Calculated properties

formula; space group; experiment; theory; remark; result
ScZr2Sb; I-4; -; r²SCAN+rVV10; the magnetic order is undecided; "maximum atomic magnetic moment μ_max 0.21 Bohr magnetons; spontaneous magnetization 0.07 T; abs((N_↑ − N_↓)/(N_↑ + N_↓)) at E_F 28 %; energy advantage of parallel spin alignment over the best alternative arrangement 1 meV per magnetic atom"
tetragonal DyIn₃Mg₂; P4/mmm, #123; -; DFT-r2SCAN; 4f moments left out; "maximum atomic magnetic moment μ_max 0.21 Bohr magnetons; spontaneous magnetization 0.03 T; abs((N_↑ − N_↓)/(N_↑ + N_↓)) at E_F 12 %; energy advantage of parallel spin alignment over the best alternative arrangement 9 meV per magnetic atom"
trigonal BaCoO₂; P3₁21, #152; -; r²SCAN+rVV10; -; "maximum atomic magnetic moment μ_max 2.20 Bohr magnetons; spontaneous magnetization 0.00 T; energy advantage of parallel spin alignment over the best alternative arrangement -129 meV per magnetic atom"
monoclinic Mg₂NiO₃; C2/m, #12; -; r²SCAN+U+rVV10; -; "maximum atomic magnetic moment μ_max 1.69 Bohr magnetons; spontaneous magnetization 0.00 T; energy advantage of parallel spin alignment over the best alternative arrangement -2 meV per magnetic atom"
Pu2Si3; Cmcm; -; DFT-r2SCAN; -; "maximum atomic magnetic moment μ_max 5.06 Bohr magnetons; spontaneous magnetization 0.00 T; abs((N_↑ − N_↓)/(N_↑ + N_↓)) at E_F 0.00 %; energy advantage of parallel spin alignment over the best alternative arrangement -96 meV per magnetic atom"
α-Gd₂Mo₃O₁₂; -; -; r²SCAN+U; the magnetic order is undecided; "maximum atomic magnetic moment μ_max 6.88 Bohr magnetons; spontaneous magnetization 0.70 T; energy advantage of parallel spin alignment over the best alternative arrangement 0.0 meV per magnetic atom"
La3ZnO6; Cmc21; -; DFT-r2SCAN; -; "maximum atomic magnetic moment μ_max 0.46 Bohr magnetons; spontaneous magnetization 0.07 T; energy advantage of parallel spin alignment over the best alternative arrangement 4 meV per magnetic atom"
tetragonal O₃₂TcV₈Y₇; I4̄, #82; -; DFT-r2SCAN; the magnetic order is undecided; "maximum atomic magnetic moment μ_max 2.49 Bohr magnetons; spontaneous magnetization 0.08 T; energy advantage of parallel spin alignment over the best alternative arrangement 0.0 meV per magnetic atom"
rhombohedral Fe₈Ir; R3̄, #148; -; DFT-r2SCAN; -; "maximum atomic magnetic moment μ_max 2.87 Bohr magnetons; spontaneous magnetization 2.39 T; abs((N_↑ − N_↓)/(N_↑ + N_↓)) at E_F 52 %; energy advantage of parallel spin alignment over the best alternative arrangement 122 meV per magnetic atom"
monoclinic AlMn₅; P2/m, #10; -; DFT-r2SCAN; -; "maximum atomic magnetic moment μ_max 3.78 Bohr magnetons; spontaneous magnetization 0.00 T; abs((N_↑ − N_↓)/(N_↑ + N_↓)) at E_F 0.00 %; energy advantage of parallel spin alignment over the best alternative arrangement -184 meV per magnetic atom"
millerite (NiS); -; NiS (P63/mmc): ordered moment 1.5 μB (for Ni, just below the first-order magnetic transition); DFT-r2SCAN; -; "maximum atomic magnetic moment μ_max 0.57 Bohr magnetons; spontaneous magnetization 0.00 T; abs((N_↑ − N_↓)/(N_↑ + N_↓)) at E_F 0.00 %; energy advantage of parallel spin alignment over the best alternative arrangement -4.7 meV per magnetic atom"
orthorhombic Al₁₅Ir₂₄La₈Ru; Cmm2, #35; -; DFT-r2SCAN; the magnetic order is undecided; "maximum atomic magnetic moment μ_max 0.53 Bohr magnetons; spontaneous magnetization 0.01 T; abs((N_↑ − N_↓)/(N_↑ + N_↓)) at E_F 1 %"
Co2Ir; Cmcm; -; r²SCAN+rVV10; -; "maximum atomic magnetic moment μ_max 2.05 Bohr magnetons; spontaneous magnetization 1.46 T; abs((N_↑ − N_↓)/(N_↑ + N_↓)) at E_F 35 %; energy advantage of parallel spin alignment over the best alternative arrangement 51 meV per magnetic atom"
Zn7Hf8VF48; R-3; -; PBE0; the magnetic order is undecided; "maximum atomic magnetic moment μ_max 2.27 Bohr magnetons; spontaneous magnetization 0.03 T"
tetragonal S₄Se₄SiV₄; I4̄m2, #119; -; r²SCAN+rVV10; the magnetic order is undecided; "maximum atomic magnetic moment μ_max 1.77 Bohr magnetons; spontaneous magnetization 0.37 T; abs((N_↑ − N_↓)/(N_↑ + N_↓)) at E_F 75 %; energy advantage of parallel spin alignment over the best alternative arrangement 4 meV per magnetic atom"
tetragonal As₃₂Be₁₆PdSn₁₅; P4̄, #81; -; DFT-r2SCAN; -; "maximum atomic magnetic moment μ_max 0.23 Bohr magnetons; spontaneous magnetization 0.00 T; abs((N_↑ − N_↓)/(N_↑ + N_↓)) at E_F 0.00 %; energy advantage of parallel spin alignment over the best alternative arrangement -13 meV per magnetic atom"
La3Cu2; I4/mmm; -; DFT-r2SCAN; -; "maximum atomic magnetic moment μ_max 0.15 Bohr magnetons; spontaneous magnetization 0.06 T; abs((N_↑ − N_↓)/(N_↑ + N_↓)) at E_F 4 %; energy advantage of parallel spin alignment over the best alternative arrangement 13 meV per magnetic atom"
orthorhombic Co₂In₈Mn; Cmmm, #65; -; DFT-r2SCAN; -; "maximum atomic magnetic moment μ_max 3.61 Bohr magnetons; spontaneous magnetization 0.00 T; abs((N_↑ − N_↓)/(N_↑ + N_↓)) at E_F 0.00 %; energy advantage of parallel spin alignment over the best alternative arrangement -9 meV per magnetic atom"
Ti5CuSn3; P63/mcm; -; DFT-r2SCAN; -; "maximum atomic magnetic moment μ_max 0.65 Bohr magnetons; spontaneous magnetization 0.17 T; abs((N_↑ − N_↓)/(N_↑ + N_↓)) at E_F 9 %; energy advantage of parallel spin alignment over the best alternative arrangement 17 meV per magnetic atom"
spinel CoRh₂S₄; -; -; r²SCANh; -; "maximum atomic magnetic moment μ_max 2.39 Bohr magnetons; spontaneous magnetization 0.00 T; energy advantage of parallel spin alignment over the best alternative arrangement -47 meV per magnetic atom"
Nb2MoO6; P-31m; -; r²SCAN+rVV10; -; "maximum atomic magnetic moment μ_max 1.57 Bohr magnetons; spontaneous magnetization 0.00 T; abs((N_↑ − N_↓)/(N_↑ + N_↓)) at E_F 0.00 %; energy advantage of parallel spin alignment over the best alternative arrangement -31 meV per magnetic atom"
tetragonal Ba₇KO₃₂W₈; I4̄, #82; -; DFT-r2SCAN; the magnetic order is undecided; "maximum atomic magnetic moment μ_max 0.05 Bohr magnetons; spontaneous magnetization 0.01 T; abs((N_↑ − N_↓)/(N_↑ + N_↓)) at E_F 80 %; energy advantage of parallel spin alignment over the best alternative arrangement 1 meV per magnetic atom"
monoclinic Cr₂MnSe₄; C2/m, #12; -; DFT-r2SCAN; -; "maximum atomic magnetic moment μ_max 4.30 Bohr magnetons; spontaneous magnetization 0.00 T; energy advantage of parallel spin alignment over the best alternative arrangement -8 meV per magnetic atom"
orthorhombic Al₆Cr; Cmcm, #63; -; revTPSS; the magnetic order is undecided; "maximum atomic magnetic moment μ_max 0.55 Bohr magnetons; spontaneous magnetization 0.06 T; abs((N_↑ − N_↓)/(N_↑ + N_↓)) at E_F 46 %; energy advantage of parallel spin alignment over the best alternative arrangement 8 meV per magnetic atom"
tetragonal F₃₂Hg₇PdRb₁₆; P4/mmm, #123; -; r²SCAN0; the magnetic order is undecided; "maximum atomic magnetic moment μ_max 1.48 Bohr magnetons; spontaneous magnetization 0.02 T"
monoclinic HfO₉V₃; Cc, #9; -; r²SCANh; the magnetic order is undecided; "maximum atomic magnetic moment μ_max 0.62 Bohr magnetons; spontaneous magnetization 0.05 T; energy advantage of parallel spin alignment over the best alternative arrangement 0.0 meV per magnetic atom"
tetragonal CrV₈; I4/mmm, #139; -; DFT-r2SCAN; -; "maximum atomic magnetic moment μ_max 0.82 Bohr magnetons; spontaneous magnetization 0.00 T; abs((N_↑ − N_↓)/(N_↑ + N_↓)) at E_F 0.00 %; energy advantage of parallel spin alignment over the best alternative arrangement -9 meV per magnetic atom"
monoclinic Bi₄Y₇; C2/m, #12; -; r²SCAN+rVV10; the magnetic order is undecided; "maximum atomic magnetic moment μ_max 0.34 Bohr magnetons; spontaneous magnetization 0.15 T; abs((N_↑ − N_↓)/(N_↑ + N_↓)) at E_F 23 %; energy advantage of parallel spin alignment over the best alternative arrangement 4 meV per magnetic atom"
Ca26CuF54; Immm; -; DFT-r2SCAN; the magnetic order is undecided; "maximum atomic magnetic moment μ_max 0.79 Bohr magnetons; spontaneous magnetization 0.01 T"
triclinic Cr₇Nd₈O₂₄Os; P1̄, #2; -; r²SCAN+U; 4f moments left out; "maximum atomic magnetic moment μ_max 2.39 Bohr magnetons; spontaneous magnetization 0.05 T; energy advantage of parallel spin alignment over the best alternative arrangement -37.7 meV per magnetic atom"
monoclinic Ba₇KO₁₆Sr₈; C2/m, #12; -; r²SCAN0; the magnetic order is undecided; "maximum atomic magnetic moment μ_max 0.24 Bohr magnetons; spontaneous magnetization 0.02 T"
GeVO(PO4); P-1; -; DFT-HSE06; the magnetic order is undecided; "maximum atomic magnetic moment μ_max 1.54 Bohr magnetons; spontaneous magnetization 0.00 T; energy advantage of parallel spin alignment over the best alternative arrangement -1 meV per magnetic atom"